Task: estimate the r²SCAN result for SrZn3Al2 (Cmmm).
Answer: crystal density 4.93 g/cc, decomposition energy (negative if stable) 46 meV atom⁻¹, cohesive energy 2.48 eV/atom and total DOS at the Fermi energy 0.24 per eV per atom

Task: estimate the r²SCAN result for Mg4Ag11Be (P4mm).
Answer: rigidity modulus 21 GPa and Young's modulus 59 GPa

Q: What does r²SCANh give for CaZnMoO5 (C2/m)?
A: The atomic volume is 17 Å³ per atom.

Task: estimate the HSE06 result for Zn2Al2Se5 (P21).
Answer: calculated lowest direct bandgap 3.10 eV